- LiPt2Cu (R-3m): r2SCAN E_form -0.4 eV/atom
- VRu3B8 (Pmm2): r2SCAN E_form -0.4 eV/atom
- Nb2PTe2 (R-3m): r2SCAN+rVV10 E_form -0.7 eV/atom
- SnBr2 (P-3m1): r2SCAN+rVV10 E_form -0.8 eV/atom [measured: SnBr2 (Pnma): formation enthalpy = -265.8 kJ/mol (298 K)]